Computed values

Q: What does r²SCAN-D4//ωB97X-D3(BJ) give for the gas-phase dissociative electron attachment e⁻ + ZnMe(CF3) → ZnMe⁻ + CF3 (remark: not checked against measurements)?
A: The thermochemical threshold energy at 0 K is 2.26 eV.

Task: estimate the ωB97M-V//ωB97X-D3(BJ) result for the gas-phase ion-pair formation e⁻ + FeI2 → FeI⁺ + I⁻ + e⁻ (remark: not checked against measurements).
Answer: thermochemical threshold energy at 0 K 8.01 eV

Task: estimate the r²SCAN-D4//ωB97X-D3(BJ) result for the reaction CO(OH)₂(g) + e⁻ → HOCO(g) + OH⁻(g) (parent molecule: carbonic acid) (remark: not checked against measurements).
Answer: thermochemical threshold energy at 0 K 3.03 eV

Task: estimate the PBE0-D3(BJ)//ωB97X-D3(BJ) result for the gas-phase DEA pathway of MoF₄(OH) with MoF₄⁻ as the ionic fragment and OH as the neutral fragment (remark: not checked against measurements).
Answer: thermochemical threshold energy at 0 K 0.95 eV

Q: What does CCSD(T)//ωB97X-D3(BJ) give for SnH₂(NH₂)⁻ formation by electron attachment to gas-phase SnH₃(NH₂) with loss of a neutral hydrogen atom (remark: not checked against measurements)?
A: The thermochemical threshold energy at 0 K is 1.30 eV.

Q: What does r²SCAN-D4//ωB97X-D3(BJ) give for neutral loss of AsH₃ on electron ionization of gaseous TiF₄(AsH₃) (products: TiF₄⁺ + AsH₃ + 2 e⁻) (remark: not checked against measurements)?
A: The thermochemical threshold energy at 0 K is 14.45 eV.

Task: estimate the PBE0-D3(BJ)//ωB97X-D3(BJ) result for the gas-phase dissociative electron attachment e⁻ + nBuSH → nPr⁻ + CH2SH (parent molecule: 1-butanethiol) (remark: not checked against measurements).
Answer: thermochemical threshold energy at 0 K 3.55 eV

Task: estimate the CCSD(T)//ωB97X-D3(BJ) result for the gas-phase ion-pair formation e⁻ + In(allyl)2 → In(allyl)⁺ + allyl⁻ + e⁻ (remark: not checked against measurements).
Answer: thermochemical threshold energy at 0 K 6.78 eV

Q: What does B2GP-PLYP-D3(BJ)//ωB97X-D3(BJ) give for the gas-phase dissociative electron attachment e⁻ + SnMe3(NMe2) → SnMe2(NMe2)⁻ + CH3 (remark: not checked against measurements)?
A: The thermochemical threshold energy at 0 K is 1.06 eV.

Task: estimate the r²SCAN-D4//ωB97X-D3(BJ) result for the gas-phase DEA pathway of PH₂(OH) with PH₂⁻ as the ionic fragment and OH as the neutral fragment (remark: not checked against measurements).
Answer: thermochemical threshold energy at 0 K 2.45 eV

Q: What does B2GP-PLYP-D3(BJ)//ωB97X-D3(BJ) give for the gas-phase dissociative ionization e⁻ + Ir(C5Me5) → Ir⁺ + C5Me5 + 2 e⁻ (remark: not checked against measurements; a ground state's spin is unsure)?
A: The thermochemical threshold energy at 0 K is 12.18 eV.

Task: estimate the PBE0-D3(BJ)//ωB97X-D3(BJ) result for the gas-phase dissociative ionization e⁻ + MoOCl(OtBu) → MoO(OtBu)⁺ + Cl + 2 e⁻ (remark: not checked against measurements).
Answer: thermochemical threshold energy at 0 K 11.78 eV

Task: estimate the B2GP-PLYP-D3(BJ)//ωB97X-D3(BJ) result for the reaction SnCl₃(OCH₂CF₃)(g) + e⁻ → SnCl₃(g) + OCH₂CF₃⁻(g) (remark: not checked against measurements).
Answer: thermochemical threshold energy at 0 K 0.70 eV

Q: What does ωB97M-V//ωB97X-D3(BJ) give for the electron-induced dipolar dissociation of gaseous GeOCl₂ into O⁻ and GeCl₂⁺ (remark: not checked against measurements; unsure, as CCSD(T) disagrees)?
A: The thermochemical threshold energy at 0 K is 11.81 eV.

Task: estimate the ωB97M-V//ωB97X-D3(BJ) result for the gas-phase dissociative electron attachment e⁻ + SiMe3(tBu) → SiMe3⁻ + tBu (remark: not checked against measurements).
Answer: thermochemical threshold energy at 0 K 2.68 eV

Q: What does PBE0-D3(BJ)//ωB97X-D3(BJ) give for electron-impact dissociative attachment of IrF₂Cl₂ gas forming IrFCl₂ and F⁻ (remark: not checked against measurements)?
A: The thermochemical threshold energy at 0 K is 0.15 eV.